DFT results

| Formula | Symmetry | Case | Method | Relative energy vs. the R32 ordering with 67% heteroatomic pairs [meV per atom] |
|---|---|---|---|---|
| W2MoN3 | R32, No. 155 | R32 configuration, 42% heteroatomic pairs | MACE-MPA-0 (machine-learned potential) | -2.621 |